Calculated properties

Q: What does r2SCAN+rVV10 shifted to the HSE06 gap give for PdNpCl6 (C2/m)?
A: The refractive index at 589 nm (along b) is 2.06, the refractive index at 589 nm (at 14° from a) is 2.17 and the refractive index at 589 nm (at 19° from c) is 2.21.